Computed values

| formula | space group | system | theory | remark | result | measured |
|---|---|---|---|---|---|---|
| Eu2GeP2 | Ibam | - | PBE+U | - | energy of formation -0.7 eV per atom | - |
| Pb$_2$HgS$_3$ | P-3m1 | - | DFT-PBE | - | energy of formation -0.4 eV per atom | - |
| W$_2$Mo$_2$S$_5$Se$_3$ | Cm | +4.5% [001]/[010] shear strain | GFN1-xTB (tight binding) | - | calculated smallest direct gap 1.524 eV | - |
| WC-type tantalum nitride | - | (0001) biaxial strain, ε = -0.5% | CHGNet 0.3.0 (machine-learned potential) | - | lowest optical phonon at the zone centre (negative if imaginary) 411.5 cm⁻¹ | - |
| zinc-blende ZnSe | F-43m | - | DFT-PBE | - | calculated band gap 1.1 eV | band gap 2.7 eV (zincblende, 298 K) |
| Ga$_3$PAs$_2$ | P3m1 | - | AM05 | - | hole mass (harmonic mean over directions) 0.152 m_e | - |
| Zr3TiN4 | Pmmm | +1.6% biaxial strain in the (010) plane | DFT-PBE | - | longest distance from Zr to its first shell of neighbours 2.337 Å; strain normal to the (010) plane -0.760 % | - |
| zinc-blende HgSe | F-43m | +1.5% biaxial strain in the (001) plane | DFT-PBEsol | - | lowest optical phonon at the zone centre (negative if imaginary) 117.7 cm⁻¹ | - |
| indium monosulfide | - | 2D form | DFT-PBEsol | - | lowest optical phonon at the zone centre (negative if imaginary) 38.99 cm⁻¹ | - |
| K$_2$FeS$_2$O$_6$ | C2/m | - | PBE+U | - | net moment 0.0 μB per atom | - |
| Y$_2$ScBiO$_6$ | R3 | - | DFT-PBE | - | energy of formation -2.9 eV per atom | - |
| Ge2 S1 Sb2 Se1 Te3 | Cm, monoclinic | at 8 GPa | DFT-PBEsol | - | calculated band gap 0.0 eV | - |
| SrAl$_2$HfO$_6$ | I-42m | - | DFT-PBE | - | hole mass (harmonic mean over directions) 0.994 m_e | - |
| titanium orthosilicate | F-43m | initial symmetry F-43m | PBE+U | - | Poisson's ratio (Hill average) 0.395; longitudinal speed of sound in a polycrystal 8.754 km/s; transverse speed of sound in a polycrystal 3.653 km/s; elastic Debye temperature 443.5 K | - |
| LaV$_2$BiO$_6$ | R32 | - | DFT-PBEsol | - | calculated band gap 0.0 eV | - |
| wurtzite InN | P63mc | - | PBE+D3(BJ) | - | energy of formation 0.0 eV per atom | formation enthalpy -4.2 kcal/mol (298 K) |
| Ba$_2$SrZr$_3$O$_9$ | Cmmm | - | DFT-PBEsol | - | calculated smallest direct gap 3.407 eV | - |
| In3GaTe2Se2 | - | sheet, -2% uniaxial strain in its plane, at right angles to a shortest lattice vector | DFT (LDA) | - | calculated smallest direct gap 1.248 eV | - |
| Mo$_3$Co$_2$Ni | Cmmm | fixed Fe$_3$Co$_2$Ni cell | DFT-PBEsol | - | density of states within about 0.2 eV of the Fermi level 1.074 states/eV per atom | - |
| BaSrZr$_2$O$_6$ | P4/mmm | - | PBEsol0 | - | calculated band gap 5.4 eV | - |
| Ba$_4$MnO$_5$ | I4/m | - | DFT (r2SCAN) | - | largest spin moment on one atom 4.540 μB | - |
| YTaBr$_7$Cl | P1 | - | PBE+D3(BJ) | doubtful | mean electron mass 1.82 electron masses | - |
| W₂SSeTe₂ | P3m1, No. 156 | -1.5% (0001) biaxial strain | r2SCAN+D3(BJ) | - | volume 22 Å³ per atom | - |
| In$_4$AlAs$_5$ | I-4m2 | [100] axis strained uniaxially by -1.6% | DFT-PBEsol | - | lattice constant c 30.22 Å; density 5.323 g/cm³; mean distance to the nearest neighbour 2.578 Å; shortest distance from As to its first shell of neighbours 2.482 Å; longest distance from As to its first shell of neighbours 2.631 Å; mean transverse strain 0.453 % | - |